Within r2SCAN+D3(BJ), a neutral hafnium vacancy (Vac_Hf) (next to 3 S and 3 Se) in Hf2VS3Se3 in P1 (36-atom cell) is found to have an average DOS within approximately ±0.4 eV of the Fermi level of 0.264 states/eV per atom, a total spin moment ms of the cell of 0.001 μ_B and a highest spin moment of any atom of 0.163 μ_B.
Within PBEsol, the (010) surface of AuSn3Sb in P21/c (4.5 Å film) is found to have a surface energy per unit area of 0.4 J m⁻².
Within r2SCAN+SOC, Ga2Al6N7P in P3m1 is found to have an average DOS within approximately ±0.4 eV of the Fermi level of 0.054 states/eV per atom.
A neutral tin vacancy (V_Sn) (site 1 of 3) in Ca2RhPt3Sn4 in P-4m2 (30-atom cell, from the pure elements) was studied in HSE06 (remark: doubtful: it includes the strain energy of another functional's geometry), where its formation energy E_f equals 1.8 eV.
Within vdW-DF-C09, Y substituting for Ca in CaTi2O4 in Cmcm (1 in 6) (remark: doubtful: it includes the strain energy of another functional's geometry) is found to have a substitution energy of 0.1 eV.
A neutral scandium vacancy (V_Sc) in YSc4 in C2/m (30-atom cell) was studied in LDA, where its average DOS within approximately ±0.4 eV of the Fermi level equals 1.857 states/eV per atom.
Within PBEsol, Pt3Zn2O8 in C2/m is found to have a mean atomic volume of 11 A^3/atom.
A cobalt substitutional on chromium (Co_Cr) in a sheet of CrPS3Te (1 in 6) was studied in r2SCAN, where its total spin moment ms of the cell equals 15 μ_B and its highest spin moment of any atom equals 2.990 μ_B.
Cr substituting for Ge in CuInGeO4 in Cc (1 in 4) was studied in B3LYP (remark: doubtful: differences from other cells or methods may come from unequal k-meshes, smearings or other settings), where its highest spin moment of any atom equals 1.655 μ_B.
SrY2Te4 in Cmcm was studied in GW (G0W0@r2SCAN), where its computed maximum gap around the Fermi energy equals 1.303 eV and its computed highest occupied to lowest unoccupied eigenvalue gap equals 1.303 eV.
A neutral La vacancy in LaHCl2 in R3m (28-atom cell) was studied in r2SCAN+D3(BJ) (remark: doubtful: differences from other cells or methods may come from unequal k-meshes, smearings or other settings), where its highest spin moment of any atom equals 0.275 μ_B.
A platinum substitutional on silver (Pt_Ag) in chalcopyrite AgGaS2 in I-42d (1 in 8) was studied in r2SCAN, where its unit cell dimension a equals 5.751 Å, its unit-cell parameter c equals 10.28 Å, its ⟨dNN⟩ (dopant site, 4-fold coordination) equals 2.412 Å and its atomic volume change ΔΩ/Ω0 equals -1.171 %.